formula & space group & system & theory & shortest Y–P bond length, q = 0 [angstrom] & Δr(Y) from the lattice site, q = 0 [angstrom] \\
\hline
cubic Al3 Ga1 P4 & P-43m, #215 & yttrium on the aluminum site (Y_Al), an ordered alloy & DD-RSH-CAM & 2.64 & 0.03 \\